First-principles data

formula & case & theory & remark & result \\
\hline
α-cristobalite SiO2(101) with 4.9 single silanols per nm² & C atom (in a molecule with no bond to the surface; bonded to H, 2 C and Ru; one of 5 alike) of intact adsorbed (2,4-dimethylpentadienyl)(ethylcyclopentadienyl)ruthenium, coverage 0.61 per nm² & PBEsol ΔSCF on r2SCAN+rVV10 geometries & not checked against measurements & core-level C 1s binding-energy shift (relative to C bonded to H, 2 C and Ru in gaseous Ru(EtCp)(dmpd), a mean over 5 such atoms) 0.30 eV \\
bare, unpassivated ($\bar{1}$11) surface of the monoclinic polymorph of HfO$_{2}$ & C atom (bonded to H, C and 2 Co) of intact adsorbed dicobalt hexacarbonyl tert-butylacetylene, at a coverage of 0.76/nm² & r2SCAN ΔSCF on r2SCAN+rVV10 geometries & not checked against measurements; at best metastable, as a reacted form is lower & core-level C 1s binding-energy shift (relative to C bonded to H, C and 2 Co in gaseous CCTBA) -1.30 eV; initial-state part of the C 1s shift (relative to C bonded to H, C and 2 Co in gaseous CCTBA) -0.35 eV; final-state (screening) part of the C 1s shift (relative to C bonded to H, C and 2 Co in gaseous CCTBA) -0.95 eV \\
hydroxylated α-Al2O3(0001), with 15.3 bridging OH per nm² & C atom (in C8H17Cu2N2; bonded to 2 N and C) of the adsorbed product of the step O-H* + [Cu(iPr-amd)]2 → O-Cu2(iPr-amd)* + HiPr-amd (iPr-amd = N,N'-diisopropylacetamidinato), coverage 0.73 per nm² & PBEsol ΔSCF on r2SCAN+rVV10 geometries & not checked against measurements; the product may have lower forms; less sure, as electrons probably drifted into a level that the hole pulls down & core-level C 1s binding-energy shift (relative to C bonded to 2 N and C in gaseous [Cu(iPr-amd)]2) -0.70 eV \\
Ru(0001), with a quarter layer of O in hcp hollows (2×2) & C atom (in C6H6, which has no bond to the surface; bonded to H and 2 C; one of 6 alike) of reacted (benzene)(1,3-cyclohexadiene)ruthenium (split into C6H8Ru (on O and Ru) and C6H6 (with no bond to the surface)), coverage 0.99 per nm² & PBEsol ΔSCF on r2SCAN+rVV10 geometries & not checked against measurements; other products may be lower; a charge-transfer final state, so the main line may lie higher & core-level C 1s binding-energy shift (relative to C bonded to H, 2 C and Ru in gaseous Ru(C6H6)(chd), a mean over 6 such atoms, after adding the adsorbate-free surface's work function) -0.89 eV \\
AlN(0001), with three F for every four top Al atoms & C atom (bonded to 3 H and In; C-In 2.11 Å) of intact adsorbed InMe3, coverage 1.00 per nm² & HSE06 ΔSCF on r2SCAN+rVV10 geometries & not checked against measurements; the slab has an unscreened polarization field; partly dissociated, with a bond stretched by over 18%; at best metastable, as a reacted form is lower; a bond of the surface opens & ΔBE(C 1s) vs. C bonded to 3 H and In in InMe3(g) 1.35 eV \\
hydroxyl-covered monoclinic ZrO$_{2}$($\bar{1}$11) with a bridging OH density of 4.5 × 10¹⁴ cm⁻² & C atom (bonded to H, N and 2 C; C-N 1.48 Å, C-C 1.53 to 1.54 Å) of intact adsorbed SiH3(NiPr2), at a coverage of 0.75/nm² & r2SCAN ΔSCF on r2SCAN+rVV10 geometries & not checked against measurements; a bond of the surface opens & core-level C 1s binding-energy shift (relative to C bonded to H, N and 2 C in gaseous SiH3(NiPr2)) -1.42 eV; initial-state part of the C 1s shift (relative to C bonded to H, N and 2 C in gaseous SiH3(NiPr2)) -0.41 eV; final-state (screening) part of the C 1s shift (relative to C bonded to H, N and 2 C in gaseous SiH3(NiPr2)) -1.01 eV \\
β-Si$_{3}$N$_{4}$(0001) with 6.0 F and 6.0 NH per nm² & C atom (bonded to 3 H and C; one of 2 alike) of intact adsorbed AlMe2(OiPr), at a coverage of 0.67/nm² & HSE06 ΔSCF on r2SCAN+rVV10 geometries & not checked against measurements; at best metastable, as a reacted form is lower & chemical shift of the C 1s binding energy against C with 3 H and one C as neighbours in the free AlMe2(OiPr) molecule -0.78 eV \\
SiO$_{2}$/4H-SiC(1$\bar{1}$00) & C atom (bonded to 1 H at 1.10 Å and 3 Si at 1.89 Å; bonded to the added H; 3.0 Å into the 4H-SiC from the interface) at interstitial H (charge +1; 2.1 Å into the 4H-SiC from the interface) in a stack & r2SCAN ΔSCF on HSE06 geometries & atoms' shifts narrowly missed their lab check; one small model of the interface & C 1s chemical shift relative to the same atom in the absence of the defect 1.13 eV \\
adsorbate-free Cu(111) & C atom (bonded to H and 2 C, and to Cu of the surface; one of 2 alike) of intact adsorbed tricarbonyl(1,3-cyclohexadiene)ruthenium, at a coverage of 1.14/nm² & RPBE ΔSCF on r2SCAN+rVV10 geometries & not checked against measurements; partly dissociated, with a bond stretched by over 18%; at best metastable, as a reacted form is lower & core-level C 1s binding-energy shift (relative to C bonded to H, 2 C and Ru in gaseous Ru(chd)(CO)3, a mean over 2 such atoms, after adding the adsorbate-free surface's work function) -2.07 eV \\
hydroxylated wurtzite ZnO(0001) with a bridging OH density of 5.6 × 10¹⁴ cm⁻² & C atom (in C2H5; bonded to 3 H and C) of reacted AlEt3 (split into C4H10Al (on O) and C2H5 (on Zn)), at a coverage of 0.92/nm² & PBEsol ΔSCF on r2SCAN+rVV10 geometries & not checked against measurements; the slab has an unscreened polarization field; other products may be lower & C 1s chemical shift ΔE$_{b}$ against C with 3 H and one C as neighbours in a free triethylaluminium (TEAl) molecule -2.71 eV \\
4H-SiC & substitutional Cl on the C site, 4H polytype, charge +1, on the C site with 4 Si at 1.88 to 1.90 Å, atom: C with 4 Si at 1.82 to 1.91 Å, 3.1 Å from the defect & r2SCAN ΔSCF & such values missed their lab check; the ground state's spin is unsure & C 1s XPS chemical shift vs. the equivalent site in the defect-free crystal 0.76 eV; C 1s core-level binding energy shift relative to the average over C sites in the perfect crystal 0.73 eV; C 1s BE shift due to initial-state effects, relative to the same lattice site in the pristine bulk 0.80 eV; final-state contribution to the C 1s core-level shift relative to the same site in the perfect crystal -0.04 eV \\
amorphous InGaZnO$_{4}$ with 6.9 OH groups/nm² & C atom (in C3H10NOSn; bonded to 3 H and N; one of 2 alike) of the adsorbed product of the step O-SnMe(NMe2)2* + H2O → O-SnMe(NMe2)(OH)* + HNMe2 (earlier: SnMe(NMe2)3 binds at O-H and loses NMe2 as HNMe2), at a coverage of 0.86/nm² & HSE06 ΔSCF on r2SCAN+rVV10 geometries & not checked against measurements; one small patch, and a learned potential made the glass; the surface is metastable, as it has a lower form; the product may have lower forms & core-level C 1s binding-energy shift (relative to C bonded to 3 H and N in gaseous SnMe(NMe2)3) -0.16 eV \\
adsorbate-free W(110) & C atom (bonded to 2 H, N and C) of intact adsorbed BuNH2, at a coverage of 0.88/nm² & PBEsol ΔSCF on r2SCAN+rVV10 geometries & not checked against measurements & core-level C 1s binding-energy shift (relative to C bonded to 2 H, N and C in gaseous BuNH2, after adding the adsorbate-free surface's work function) -0.47 eV \\
clean anatase TiO$_{2}$(101) surface & C atom (bonded to 3 H and C) of intact adsorbed BuSH, at a coverage of 0.86/nm² & HSE06 ΔSCF on r2SCAN+rVV10 geometries & not checked against measurements & core-level C 1s binding-energy shift (relative to C bonded to 3 H and C in gaseous BuSH) -0.50 eV \\
p(2×2)-O/Ir(111) (0.25 ML, fcc hollow) & C atom (bonded to 3 H and N; C-N 1.45 Å) of intact adsorbed AlH3(NMe3), at a coverage of 0.98/nm² & PBEsol ΔSCF on r2SCAN+rVV10 geometries & not checked against measurements; at best metastable, as a reacted form is lower & core-level C 1s binding-energy shift (relative to C bonded to 3 H and N in gaseous AlH3(NMe3), after adding the adsorbate-free surface's work function) -2.04 eV \\
Al$_{2}$O$_{3}$/4H-SiC(0001) & C atom (bonded to 1 F at 1.48 Å and 3 Si at 1.88 to 1.90 Å; bonded to the added F; 1.1 Å into the 4H-SiC from the interface at the C face (000-1) of 4H-SiC) at a C dangling bond (backed by three Si) with added F (charge 0; 0.4 Å into the 4H-SiC from the interface at the C face (000-1) of 4H-SiC) in a stack & HSE06 ΔSCF & atoms' shifts narrowly missed their lab check; one small model of the interface; includes a wider rearrangement of the stack & C 1s binding energy shift with respect to the average in the interior of defect-free 4H-SiC 2.48 eV \\